DFT results

DFT-r2SCAN gives In3S2Se2 in No. 12 a volume of 24.0 Å3/atom.
DFT (LDA) predicts that a (110) slab of Ba3Ge5 in No. 63 has a γ_surf of 0.66 J m⁻².
DFT-r2SCAN gives Ca4Ir6O19 in No. 197 a formation energy of -1.52 eV atom⁻¹.
RPBE predicts that Ni7Si3 in No. 12 has a RPBE adsorption energy of N of 0.35 eV.
DFT-r2SCAN gives a (02-21) slab of Fe3Ga2 in No. 166 (remark: perhaps lowered by a distortion) a γ_surf of 1.58 J m⁻².
r2SCAN0 predicts that Ca23MgZr4O32 in Cmmm has a D_calc of 3.55 g/cm3 and an energy relative to the most stable decomposition products of 32 meV per atom.
r2SCAN+U+rVV10 gives a (010) slab of CuO11V4 in No. 8 a γ_surf of 0.86 J m⁻².
r2SCAN+U, scaled to measurement gives C3CdKN3O3 in No. 62 a Mn²⁺ emission energy (r2SCAN+U) of 1.73 eV.
DFT-r2SCAN gives a (102) slab of AlCu3Se4 in No. 121 a work function Φ of 5.66 eV.
r2SCAN+rVV10 gives a (001) slab of BaTaO2N (barium tantalum oxynitride) in No. 123 (remark: may be polar) a γ_surf of 1.50 J m⁻².
r2SCAN+rVV10 predicts that BrPd in No. 166 has a DOS(E_F) of 0.432 per eV per atom.
DFT-HSE06 predicts that GaInSe3 in No. 169 has a calculated smallest direct band-gap energy E_g,dir of 2.32 eV.
r2SCAN+rVV10 gives Ge12NSb6Te24 in No. 1 (treated as non-magnetic) a calculated electronic band gap of 0.00 eV.
DFT-r2SCAN gives the (001) surface of SmPd2Ga2 in I4/mmm a H adsorption energy (r2SCAN) of -0.43 eV, an E_ads of CO (r2SCAN) of -2.078 eV and a difference in adsorption energy (H minus CO) at the r2SCAN level of 1.65 eV.
DFT-HSE06 predicts that ordered SnSe0.75S0.25 in No. 31 has a volume of 28.7 Å3/atom.
DFT-r2SCAN predicts that V6MnGa in P4/mmm has a net magnetization of 0.16 μB/atom.
r2SCAN+U, scaled to measurement predicts that CaAl2O4 (monocalcium aluminate) in No. 11 has a Mn²⁺ emission energy (r2SCAN+U) of 1.82 eV.
DFT-r2SCAN gives CoCuHf2Sn2 in No. 122 a formation energy of -0.45 eV atom⁻¹.
DFT-r2SCAN predicts that Nb2Si2Ta in No. 127 has a D_calc of 8.91 g/cm3, an energy relative to the most stable decomposition products of 13 meV per atom, an atomisation energy per atom of 6.72 eV atom⁻¹ and a DOS(E_F) of 0.59 per eV per atom.
DFT-r2SCAN predicts that CuF5Rb2 in No. 123 has a largest atomic magnetic moment of 1.14 Bohr magnetons, a magnetization of 0.00 T and an energy advantage of parallel spin alignment over the best alternative arrangement of -172 meV per magnetic atom.
DFT-r2SCAN predicts that GaPtZr6 in No. 200 has a formation energy of -0.47 eV atom⁻¹.
r2SCAN+rVV10 gives AsRhSe in No. 198 a modulus of rigidity of 94 GPa and a Young's modulus of elasticity of 234 GPa.
r2SCAN+U (on a learned potential's structures, which DFT didn't relax again where its forces were small, with any size correction from that potential's own relaxations) gives NiSO4 (nickel sulfate) in No. 63 (ion: Li, by: interstitial, directions: 1) a lowest energy barrier for long-range migration of interstitial Li of 1.769 eV.
r2SCAN+rVV10 gives CoCr8F48Mg3 in No. 2 a volume of 11.7 Å3/atom.
DFT-r2SCAN gives CuGaMn in No. 194 a largest atomic magnetic moment of 3.85 Bohr magnetons, a magnetization of 0.00 T, an unsigned degree of spin polarisation at E_F of 0.00 % and an energy advantage of parallel spin alignment over the best alternative arrangement of -34 meV per magnetic atom.
DFT-r2SCAN predicts that Ca2CuGe in No. 38 has a volume of 24.6 Å3/atom.
RPBE predicts that the (121) surface of Co4Pt in I4/m has a RPBE adsorption energy of H of -0.38 eV, an OH adsorption energy using the revised PBE functional of Hammer, Hansen and Nørskov of -0.11 eV and a ΔE_H* − ΔE_OH* from RPBE of -0.27 eV.
DFT-r2SCAN gives MgHgSe2 in Pmn21 a D_calc of 5.71 g/cm3, an energy relative to the most stable decomposition products of 16 meV per atom and an atomisation energy per atom of 2.66 eV atom⁻¹.
DFT-r2SCAN gives Zr3ON in R-3 a surface energy γ of the lowest-energy face in its most stable termination of 1.51 J m⁻² and a WF of the most easily formed facet in its most stable termination of 4.01 eV.
the study of doping limits (r2SCAN, against HSE06's band edges) predicts that CuPt-ordered Ga0.5Al0.5As has an n-type Fermi-level limit below E_C of -0.35 eV and a Fermi-level limit for hole doping, measured upward from the top of the valence band of -0.52 eV.
r2SCAN+U+rVV10 gives AlO3V in No. 148 a formation energy of -2.94 eV atom⁻¹.
DFT-r2SCAN gives perovskite IrO3Sr in No. 62 a D_calc of 8.85 g/cm3, an energy relative to the most stable decomposition products of 51 meV per atom, an atomisation energy per atom of 5.28 eV atom⁻¹ and a DOS(E_F) of 0.40 per eV per atom.